DFT results

CuSc5Se8 (F-43m) / r2SCAN / largest thickness-shear coupling k²: 0.0 % / maximum effective transverse piezoelectric coefficient e$_{31}$,f: 0.04 C/m2 / energy-harvesting figure of merit FOM_max: 0.01 GPa